Calculated properties

* unsupported 8-cation-layer ZrO$_2$ ($\bar{1}$01) slab cleaved from the monoclinic P21/c phase, with 1 × (O replaced by NH) on each face per 35 Å² cell: HSE06 on r²SCAN+rVV10 geometries (remark: not checked against measurements; sensitive to the arrangement of H) vacuum-level difference ΔE$_{vac}$ between the two sides (absolute value) 0.00 eV, Δ(E$_{vac}$ − E$_{VBM}$) relative to the bare film (bulk VBM, mean of the two faces) -0.33 eV
* a free-standing (110) film of 6 cation layers cut from tetragonal (P42/nmc) Hf0.5Zr0.5O2, indexed on a 3.6 × 3.6 × 5.2 Å cell, Hf and Zr in alternate planes, with 1 NH3 taken up on each face per 26 Å² cell: LDA on r²SCAN+rVV10 geometries (remark: not checked against measurements; it may have no barrier to the lower form; sensitive to the arrangement of H; only metastable) vacuum-level difference ΔE$_{vac}$ between the two sides (absolute value) 0.00 eV
* a free-standing (001) film of 6 cation layers cut from tetragonal (P42/nmc) HfO2, indexed on a 3.6 × 3.6 × 5.2 Å cell, with 1 HF taken up on each face per 25 Å² cell: r²SCAN+rVV10 (remark: not checked against measurements; the film left that phase as it relaxed, and what it became depends on the search; sensitive to the arrangement of H) vacuum-level difference ΔE$_{vac}$ between the two sides (absolute value) 0.21 eV
* 8-cation-layer unsupported (100) slab of anatase TiO$_2$ (space group I41/amd), 2×1 cell, with 2 NH3 taken up on each face per 72 Å² cell: r²SCAN on r²SCAN+rVV10 geometries (remark: not checked against measurements; sensitive to the arrangement of H) vacuum-level difference ΔE$_{vac}$ between the two sides (absolute value) 0.00 eV